Computed values

According to r²SCAN+rVV10 with HSE06 band edges, P4/mbm Ta3B2 (110) on Pnma YScO3 (100) (remark: this method failed a lab check: a barrier's change between two metals on one substrate) has a Schottky barrier Φ_n of 2.03 eV and a Schottky barrier Φ_p of 4.28 eV.

At the r²SCAN+rVV10 with HSE06 band edges level, Fm-3m TaN (100) on P-3m1 HfS2 (0001) (remark: this method failed a lab check: a barrier's change between two metals on one substrate) shows a Schottky barrier Φ_n of 0.21 eV and a Schottky barrier Φ_p of 1.63 eV.

According to r²SCAN+rVV10 with HSE06 band edges, Ga (010) on ZnTiO3 (10−14) has a Schottky barrier Φ_n of 1.12 eV.

At the r²SCAN with HSE06 band edges level, the AlGaSb2 (001)/Au3Cu interface (remark: this method failed its lab check) shows a Schottky barrier Φ_n of 0.56 eV and a Schottky barrier Φ_p of 0.29 eV.

According to r²SCAN+rVV10 with HSE06 band edges, I4/mmm TiAl3 (101) on P212121 BaSiO3 (001) (remark: this method failed a lab check: a barrier's change between two metals on one substrate) has a Schottky barrier Φ_n of 0.43 eV and a Schottky barrier Φ_p of 6.03 eV.

According to r²SCAN with HSE06 band edges, In on BP(001) (remark: this method failed a lab check: a barrier's change between two contacts on one III–V crystal; this method failed a lab check: a barrier's change between two nitrides or other such compounds on Si or Ge) has a Schottky barrier Φ_n of 1.06 eV and a Schottky barrier Φ_p of 0.89 eV.

At the r²SCAN+rVV10 with HSE06 band edges level, C2/m Hf2Te (001) on P-3m1 BaMg2P2 (0001) (remark: this method failed a lab check: a barrier's change between two metals on one substrate) shows a Schottky barrier Φ_n of 0.40 eV and a Schottky barrier Φ_p of 1.35 eV.

At the r²SCAN+rVV10 with HSE06 band edges level, Pt(001) on MoO3(100) (molybdite structure) shows a Schottky barrier Φ_n of 0.39 eV.

According to r²SCAN+rVV10 with HSE06 band edges, Pt (001) on baddeleyite-type ZrO2 (−111) has a Schottky barrier Φ_n of 2.29 eV.

According to r²SCAN+rVV10 with HSE06 band edges, Pm-3m HfIr3 (100) on P-4m2 CdZnTe2 (001) [zincblende (100)] (remark: this method failed a lab check: a barrier's change between two metals on one substrate) has a Schottky barrier Φ_n of 1.05 eV and a Schottky barrier Φ_p of 0.48 eV.

At the r²SCAN with HSE06 band edges level, the InP (100)/NiGe interface (remark: this method failed a lab check: a barrier's change between two contacts on one III–V crystal; this method failed a lab check: a barrier's change between two nitrides or other such compounds on Si or Ge) shows a Schottky barrier Φ_n of 0.30 eV and a Schottky barrier Φ_p of 1.04 eV.

According to r²SCAN with HSE06 band edges, the AlSb (110)/ScNi2Ga interface (remark: this method failed its lab check) has a Schottky barrier Φ_n of 0.54 eV and a Schottky barrier Φ_p of 1.03 eV.

At the r²SCAN with HSE06 band edges level, YIn3 on β-Ga2O3(001) (remark: this method failed its lab check) shows a Schottky barrier Φ_n of -0.12 eV and a Schottky barrier Φ_p of 4.31 eV.

At the r²SCAN+rVV10 with HSE06 band edges level, I4/mcm Zr2Ni(110) on Fm-3m K2Pt(111) (remark: this method failed a lab check: a barrier's change between two metals on one substrate) shows a Schottky barrier Φ_n of 0.09 eV and a Schottky barrier Φ_p of 1.73 eV.

Experimentally, Al on SiC has a Schottky barrier for electrons of 1.3 eV (300 K, n-type, highest reported value). Experimentally, Al on SiC (6H) has a Schottky barrier for holes of 1.45 eV (p-type, C-V). According to r²SCAN with HSE06 band edges, the 4H-SiC (0001)/Al interface (remark: this method failed its lab check) has a Schottky barrier Φ_n of 1.49 eV and a Schottky barrier Φ_p of 1.64 eV.

At the r²SCAN+rVV10 with HSE06 band edges level, Ir (111) on LaScO3 (100) shows a Schottky barrier Φ_n of 3.16 eV.

According to r²SCAN with HSE06 band edges, Ir2Si on Si(111), with segregated B (remark: this method failed its lab check) has a Schottky barrier Φ_n of 0.85 eV and a Schottky barrier Φ_p of 0.27 eV.

According to r²SCAN+rVV10 with HSE06 band edges, Im-3m Li (111) on R-3m YOF (0001) (remark: this method failed a lab check: a barrier's change between two metals on one substrate) has a Schottky barrier Φ_n of 0.88 eV and a Schottky barrier Φ_p of 5.78 eV.

According to r²SCAN+rVV10 with HSE06 band edges, AgMg (110) on bixbyite-type In2O3 (110) has a Schottky barrier Φ_n of -0.18 eV.

According to r²SCAN with HSE06 band edges, the InAlAs2 (110)/Os interface (remark: this method failed a lab check: a barrier's change between two contacts on one III–V crystal; this method failed a lab check: a barrier's change between two nitrides or other such compounds on Si or Ge) has a Schottky barrier Φ_n of 0.08 eV and a Schottky barrier Φ_p of 1.28 eV.

At the r²SCAN+rVV10 with HSE06 band edges level, Pm-3m PrHg (100) on P-43m Cu3TaTe4 (100) (remark: this method failed a lab check: a barrier's change between two metals on one substrate; 4f levels left out) shows a Schottky barrier Φ_n of 0.56 eV and a Schottky barrier Φ_p of 1.07 eV.

According to r²SCAN+rVV10 with HSE06 band edges, 1L WSe2 in contact with TaN (110) (remark: this method failed a lab check: a barrier's change between two contacts, against spectra) has a Schottky barrier Φ_n of 0.544 eV and a Schottky barrier Φ_p of 1.205 eV.

According to r²SCAN with HSE06 band edges, TiGe2 on CdSe(0001) (remark: this method failed a lab check: a barrier's change between two contacts on one III–V crystal; this method failed a lab check: a barrier's change between two nitrides or other such compounds on Si or Ge) has a Schottky barrier Φ_n of -0.33 eV and a Schottky barrier Φ_p of 1.74 eV.

According to r²SCAN+rVV10 with HSE06 band edges, Im-3m Cs (110) on P21/c As2Se3 (010) (remark: this method failed a lab check: a barrier's change between two metals on one substrate) has a Schottky barrier Φ_n of 0.90 eV and a Schottky barrier Φ_p of 1.07 eV.

At the r²SCAN with HSE06 band edges level, the diamond (111)/TiB2 interface (remark: this method failed its lab check) shows a Schottky barrier Φ_n of 3.88 eV and a Schottky barrier Φ_p of 1.41 eV.

Experimentally, Pd on Ga2O3 (β) has a Schottky barrier for electrons of 1.29 eV (single crystal, (010) face, 300 K, I-V). According to r²SCAN+rVV10 with HSE06 band edges, Pd (111) on corundum-type Ga2O3 (01−12) has a Schottky barrier Φ_n of 1.84 eV.

At the r²SCAN+rVV10 with HSE06 band edges level, I4/mmm TiH2 (101) on Fd-3m Si (100) (remark: this method failed a lab check: a barrier's change between two metals on one substrate) shows a Schottky barrier Φ_n of 0.55 eV and a Schottky barrier Φ_p of 0.57 eV.

According to r²SCAN with HSE06 band edges, the InGaP2 (001)/HfRu interface (remark: this method failed its lab check) has a Schottky barrier Φ_n of 0.76 eV and a Schottky barrier Φ_p of 0.97 eV.

According to r²SCAN+rVV10 with HSE06 band edges, Pm-3n V3Ge (100) on Fd-3m MgIn2S4 (100) (remark: this method failed a lab check: a barrier's change between two metals on one substrate) has a Schottky barrier Φ_n of 0.31 eV and a Schottky barrier Φ_p of 2.42 eV.

At the r²SCAN+rVV10 with HSE06 band edges level, Fm-3m Pd (100) on Ia-3 Sc2O3 (110) (remark: this method failed a lab check: a barrier's change between two metals on one substrate) shows a Schottky barrier Φ_n of 2.90 eV and a Schottky barrier Φ_p of 2.79 eV.

According to r²SCAN with hybrid band edges, the Sc0.7Tm0.3O0.91N0.39/GaN interface (remark: a learned potential made the glass; this method failed a lab check: barrier for electrons; 4f levels left out) has a conduction-edge offset (insulator minus the semiconductor) of 1.311 eV.

At the r²SCAN with HSE06 band edges level, the c-BN (110)/Zr3Ga2 interface (remark: this method failed its lab check) shows a Schottky barrier Φ_n of 2.88 eV and a Schottky barrier Φ_p of 2.90 eV.